Computed values

Calculations on ZrScLaBaO6 in P2_1, no. 4 with DFT-r2SCAN yield a compression modulus of 158 GPa. With DFT-r2SCAN, we obtain for In2SiS in P3m1, no. 156 a V/N of 27.5 Å³ per atom. With r²SCAN+rVV10, we obtain for the (10-10) IrRh2Te3 surface in P6_3/mmc, no. 194 a surface energy per unit area of 0.77 J m⁻². With DFT-r2SCAN, we obtain for Al20ScN19 in P3m1, no. 156 a ΔR between polarizations at 555 nm of 13 points.